First-principles data

crystal & theory & remark & result \\
\hline
dissociation of adsorbed Ir(CH$_{2}$CCH$_{2}$) into Ir* and CH$_{2}$CCH$_{2}$* on Ir(211) & harmonic transition-state theory on optB88-vdW//rev-vdW-DF2 & the same calculation in rev-vdW-DF2 missed its lab check on barriers & log10 of the forward rate constant in s⁻¹ (200 °C) 3.9; log10 of the forward rate constant in s⁻¹ (300 °C) 5.5; log10 of the forward rate constant in s⁻¹ (400 °C) 6.6; log10 of the backward rate constant in s⁻¹ (300 °C, per site at unit coverages) 6.8 \\
Ti(NH$_{2}$)(HF)F$_{2}$* dissociation into Ti(NH$_{2}$)F$_{2}$* and HF* on the N/Ti-terminated TiN(100) surface & harmonic transition-state theory on RPBE//rev-vdW-DF2 & freeing the products takes more than this barrier; a reactant or product has no intact minimum & log10 of the forward rate constant in s⁻¹ (200 °C) 12.7; log10 of the forward rate constant in s⁻¹ (300 °C) 12.7; log10 of the forward rate constant in s⁻¹ (400 °C) 12.8 \\